According to LAK on r2SCAN+rVV10 geometries, 2H-phase WS₂ (P63/mmc) with 1% Sb-for-S substitution (dopant concentration 3.7×10²⁰ cm⁻³) (ordered uncharged dopants in a bulk layered crystal, r2SCAN+rVV10-optimized lattice of the undoped material, spin-orbit effects ignored) (remark: not checked against measurements) has a Fermi velocity relative to that of the undoped band, corrected for supercell zone folding of 0.93, a Bloch character of the unfolded band at the Fermi energy of 89 %, a relative Sb weight in the band's Fermi-surface states of 3.6 % and a contribution of the replaced host atom to the band at the Fermi surface before doping of 0.3 %.
According to RPBE, B diffusing along a symmetric Σ5 (310)[001] tilt boundary in BCC molybdenum (remark: the same calculation in r2SCAN missed its lab check) has an Ea along [001], with any defect formation energy included of 2.03 eV, an Ea along [13̄0], with any defect formation energy included of 2.03 eV, a minimum activation energy over directions, referenced to bulk diffusion of 0.83 eV and a minimum Qgb plus segregation energy, relative to lattice diffusion of -2.30 eV.
At the PBEsol ΔSCF on r2SCAN+rVV10 geometries level, a C atom (bonded to O and Co, and to Ru of the surface; one of 2 alike) of intact adsorbed dicobalt hexacarbonyl tert-butylacetylene on clean RuAl(110) (surface coverage 1.00 nm⁻²) (remark: not checked against measurements; partly dissociated, with a bond stretched by over 18%; at best metastable, as a reacted form is lower) shows a core-level C 1s binding-energy shift (relative to C bonded to O and Co in gaseous CCTBA, a mean over 6 such atoms, after adding the adsorbate-free surface's work function) of -3.05 eV.
According to r2SCAN, an Au substitutional on Si in β-SiC (most stable geometry for each charge state) (remark: the spin is unsure; not checked against measurements) has a V_rel (q = +1, EF = VBM) of 8.1 Å³, a relaxation volume in charge state +1 with the Fermi level at the conduction band minimum of 7.7 Å³, a linear strain dependence of the formation energy under in-plane biaxial tension on (001), defect charge +1, Fermi level pinned at the valence band edge of -156 meV/%, a lowest slope of formation energy vs. tensile strain among defect orientations, uniaxial stress along [110], charge +1, Fermi level at the valence band maximum of -83 meV/% and an upper limit over orientations of the formation energy vs. tensile strain slope, uniaxial stress along [110], charge +1, Fermi energy at the valence band edge of -83 meV/%.
According to PBEsol on HSE06 geometries, Lu on Hf's site next to Sn on Hf's site in monoclinic HfO2 (P21/c) (charge +1, spin 1, about C1 symmetry, nucleus: O with 3 Hf at 2.14 to 2.21 Å and 1 O at 2.26 Å, 4.52 Å from the atom with the most spin) has an isotropic ¹⁷O HFCC of -15.6 MHz, a ¹⁷O dipolar hyperfine coupling T (A∥ = a_iso + 2T) of -35.0 MHz, a ¹⁷O NQCC of -6.59 MHz and a site spin magnetisation (Voronoi-cell integration) of 0.452 electrons.
At the HSE06 level, Hf on Si's site near the interface of Hf0.5Zr0.5O2/SiO2 on Si(001) (1.5 Å into the amorphous SiO2 from interface 2, the first interface of SiO2 with Hf0.5Zr0.5O2, at a site bonded to 4 O) (remark: one site in one model; shallow levels aren't counted) shows a stable charge state throughout the Si band gap of 0.00 e.
According to HSE06 on r2SCAN geometries, an O atom (bonded to 3 In and 1 Zn; 3.00 Å from the defect) at interstitial H (charge +1; as a hydroxyl; nearest metals Ga at 2.6 Å, Zn at 2.6 Å, In at 2.7 Å, In at 2.7 Å and In at 2.7 Å) in amorphous multicomponent oxide with In, Ga and Zn cations in a mole ratio of 2:3:1 (remark: such values missed their lab check; a learned potential made the glass; the structure isn't a minimum in HSE06; includes a lasting rearrangement of the glass) has a NQCC C_Q for ¹⁷O of -2.17 MHz.
According to PBE0-D3(BJ)//ωB97X-D3(BJ), the gas-phase dissociation TeMe(NiPr2) → TeMe + NiPr2 (remark: not checked against measurements) has a 0 K bond dissociation energy of 1.63 eV.